Computed values

compound; symmetry; system; theory; remark; result
gaseous GaHEt2; -; name: diethylhydridogallium; G0W0@ωB97X-D3(BJ)//ωB97X-D3(BJ); not checked against measurements; "electron binding energy of occupied level 8, numbered downward from the highest with degenerate levels taken together 20.0 eV; electron binding energy of occupied level 9, numbered downward from the highest with degenerate levels taken together 23.8 eV; electron binding energy of occupied level 10, numbered downward from the highest with degenerate levels taken together 25.5 eV"
amorphous InGaZnO_x (In/Ga/Zn molar ratio 1/4/1); -; "H atom (neighbours Ga at 1.59 Å (which has 3 O), Zn at 1.80 Å (5 O); nearest O at 2.50 and 2.60 Å) at interstitial H (charge -1; as H on metal; nearest metals Ga at 1.6 Å, Zn at 1.8 Å, Ga at 2.8 Å, Ga at 2.9 Å and In at 3.1 Å)"; LAK on r2SCAN geometries; "such values missed their lab check, which had only other elements; a learned potential made the glass; usually not the lowest form at this charge; includes a lasting rearrangement of the glass"; "quadrupolar coupling C_Q(²H) 0.096 MHz; quadrupolar asymmetry 0.13"
Ti2AlN; P6_3/mmc; Al-site Sn; optB86b-vdW on r2SCAN geometries; not checked against measurements; heat of solution of tin (references: bulk Sn and bulk Al) 0.04 eV
a-GaZnO (Ga:Zn = 1:1); -; "O atom (bonded to 2 Ga and 2 Zn; 3.74 Å from the defect) at interstitial H (charge -1; as a hydroxyl; nearest metals Ga at 2.5 Å, Zn at 2.6 Å, Zn at 2.8 Å, Zn at 2.8 Å and Ga at 3.1 Å)"; DFT-r2SCAN; "not checked against measurements; a learned potential made the glass; metals trap two of the electrons; includes a lasting rearrangement of the glass; without the cell's charged background, about 0.2 eV higher per unit of positive charge; with the core hole its sign may differ"; "ΔEB(O 1s, initial state) with respect to the pristine-film O average 0.96 eV; initial-state O 1s core-level binding energy shift relative to the same atom in the defect-free structure -0.17 eV"
Ti2N; P42/mnm; He migration by the interstitial mechanism, in the fastest direction, along [001]; RPBE + harmonic transition-state theory on rescaled r2SCAN geometries and vibrations; "not checked against measurements; in at least one functional the barrier is too small to resolve; rough, as the barrier is comparable to kT"; "common logarithm of the diffusion constant in m² s⁻¹ at 100 °C -7.4; common logarithm of the diffusion constant in m² s⁻¹ at 400 °C -7.3; common logarithm of the diffusion constant in m² s⁻¹ at 800 °C -7.3; Arrhenius activation energy Ea of diffusion at 400 °C 0.02 eV; log10 of the diffusion pre-exponential factor D0 (m²/s) at 400 °C -7.2"
gas-phase addition reaction Rh[MeC(NMe)2](CO) + H2S → RhH[MeC(NMe)2](SH)(CO); -; Me-amd: N,N'-dimethylacetamidinate; transition-state theory with Eckart tunneling on ωB97M-V//ωB97X-D3(BJ); "this method missed its lab check on rates; in ωB97M-V at 300 °C it's limited by collisions, so only an upper bound; overstated, as the saddle lies below the reactants; may be far slower at low pressure"; "log₁₀ reaction probability per collision (100 °C, high-pressure limit) 0.0; log₁₀ reaction probability per collision (200 °C, high-pressure limit) 0.0; log₁₀ reaction probability per collision (300 °C, high-pressure limit) 0.0; log₁₀ reaction probability per collision (400 °C, high-pressure limit) 0.0"
InGaZnO4 (R3m) with Ti on 4% of the In sites (4.9×10²⁰ cm⁻³); -; crystal with Ga and Zn in separate layers, periodic array of neutral dopants, at the undoped r2SCAN lattice, no spin-orbit coupling; DFT-r2SCAN; not checked against measurements; "host-core-aligned shift of the valence band maximum (VBM) with doping 0.005 eV; Bloch character retained by the valence band edge 99 %; Ti contribution to the valence band maximum 0.0 %; doping-induced conduction band edge shift (aligned at the host cores) 0.016 eV; Bloch character retained by the conduction band edge 99 %; Ti contribution to the conduction band minimum 0.6 %"
the reaction Si3H8* → SiH3SiH2* + SiH3* on Si-terminated Mo3Si(110) precovered with 8.9 Cl per nm²; -; 1.35 nm² cell; optB88-vdW//rev-vdW-DF2; "not checked against measurements; the layer rearranges into a higher form than its reference, and a lower one may exist"; reaction energy for separately adsorbed reactants and products 1.72 eV